At the r2SCAN+rVV10 level, In replacing Hg (In_Hg) (site 1 of 2) in Hg2ZnTe3 (space group P3m1) (on 1 of 8 sublattice sites) shows a calculated E_gap (HOMO-LUMO) of 0.000 eV. At the HSE06 level, Ti replacing Cr (Ti_Cr) in MnZnCr4S8 (space group I-4m2) (on 1 of 8 sublattice sites) shows a calculated E_gap (HOMO-LUMO) of 1.514 eV, a M_tot per cell of 12 μB and a max. atomic spin moment m_s of 4.394 μB. At the HSE06 level, In3AlAs2Sb2 (space group R3m) shows a calculated E_gap (HOMO-LUMO) of 0.179 eV. According to rev-vdW-DF2, I replacing S (I_S) (site 4 of 5) in Hf2Sn2S5Se3 (space group P3m1) (on 1 of 15 sublattice sites) has a calculated E_gap (HOMO-LUMO) of 0.000 eV. At the r2SCAN+D3(BJ) level, As replacing Cu (As_Cu) in cubic Cu3N (on 1 of 24 sublattice sites) shows a calculated E_gap (HOMO-LUMO) of 0.000 eV. According to GGA-PBEsol, the neutral Al vacancy (V_Al) (site 4 of 5) in ScAl5N6 (space group P3m1) (supercell size: 48 atoms) has a calculated E_gap (HOMO-LUMO) of 0.269 eV. According to vdW-DF2, Sb replacing Te (Sb_Te) (4-fold site) in Tl2Te3 (space group C2/m) (on 1 of 18 sublattice sites) has a calculated E_gap (HOMO-LUMO) of 0.000 eV. According to vdW-DF3-opt1, Hf replacing In (Hf_In) in chalcopyrite CuInS2 (on 1 of 8 sublattice sites) has a calculated E_gap (HOMO-LUMO) of 0.000 eV. At the HSE06 level, Bi replacing Se (Bi_Se) (6-fold site) in BaCu4Se3 (space group Cmcm) (on 1 of 12 sublattice sites) shows a calculated E_gap (HOMO-LUMO) of 0.000 eV. At the HSE06 level, Fe substituting for Mo (next to 3 S and 3 Se) in WMo3S4Se4 (space group Imm2) (1 in 6) shows a calculated E_gap (HOMO-LUMO) of 0.080 eV, a M_tot per cell of 2 μB and a max. atomic spin moment m_s of 3.103 μB. According to GGA-PBEsol, a neutral Ga antisite on the Sb site (Ga_Sb) (next to 4 Ga) in GaAlAsSb (space group P3m1) (supercell size: 36 atoms) has a calculated E_gap (HOMO-LUMO) of 0.000 eV. At the LDA level, Al replacing Ge (Al_Ge) (next to 6 Se) in Sn2Ge2SSe7 (space group P1) (on 1 of 4 sublattice sites) shows a calculated E_gap (HOMO-LUMO) of 0.000 eV. At the rVV10 level, Li replacing Sb (Li_Sb) in tetradymite-type Sb2SeTe2 (space group R-3m) (on 1 of 14 sublattice sites) shows a calculated E_gap (HOMO-LUMO) of 0.000 eV. According to HSE06, Ga replacing Sn (Ga_Sn) (next to 1 Ge, 1 Si and 2 Sn) in Sn3Ge5Si6 (space group P1) (on 1 of 6 sublattice sites) has a calculated E_gap (HOMO-LUMO) of 0.000 eV. According to HSE06, N replacing O (N_O) (3-fold site) in M-type GdTaO4 (on 1 of 16 sublattice sites) has a calculated E_gap (HOMO-LUMO) of 2.359 eV, a M_tot per cell of 29 μB and a max. atomic spin moment m_s of 6.945 μB. At the HSE06 level, Ti replacing Cr (Ti_Cr) in a sheet of CrI3 (on 1 of 8 sublattice sites) shows a calculated E_gap (HOMO-LUMO) of 2.067 eV, a M_tot per cell of 22 μB and a max. atomic spin moment m_s of 3.305 μB. According to r²SCAN, Ge replacing Se (Ge_Se) in stannite Cu2CdSnSe4 (space group I-42m) (on 1 of 16 sublattice sites) has a calculated E_gap (HOMO-LUMO) of 0.000 eV. According to GGA-PBEsol, Li substituting for Mg (site 1 of 2) in Mg2Cd3ZnTe6 (space group Cm) (16.7% Li) has a calculated E_gap (HOMO-LUMO) of 0.000 eV. At the TM level, Nb replacing Zr (Nb_Zr) (site 1 of 2) in Zr2TiSiO8 (space group Cmm2) (on 1 of 8 sublattice sites) shows a calculated E_gap (HOMO-LUMO) of 0.674 eV. According to GW (G0W0 from r2SCAN), Si substituting for P (site 2 of 2) in P2WO8 (space group C2/m) (1 in 8) has a calculated E_gap (HOMO-LUMO) of 3.137 eV. At the HSE06 level, Na2Li2IrO4 (space group C2/m) (remark: doubtful: the run may have ended in a false, metastable or unconverged electronic or spin state) shows a calculated E_gap (HOMO-LUMO) of 0.126 eV. At the HSE06 level, a neutral interstitial H atom (H_i) in Ti2VO6 (space group P4_2/mnm) (supercell size: 36 atoms) shows a calculated E_gap (HOMO-LUMO) of 0.224 eV, a M_tot per cell of 5 μB and a max. atomic spin moment m_s of 0.992 μB. According to GGA-PBEsol, Sn replacing As (Sn_As) (site 1 of 5) in Ga3Al2As5 (space group Cm) (on 1 of 15 sublattice sites) has a calculated E_gap (HOMO-LUMO) of 0.000 eV. At the HSE06 level, a neutral interstitial H atom (H_i) in MoGaO4 (space group I4_1md) (supercell size: 36 atoms) shows a calculated E_gap (HOMO-LUMO) of 0.993 eV, a M_tot per cell of 7 μB and a max. atomic spin moment m_s of 1.121 μB.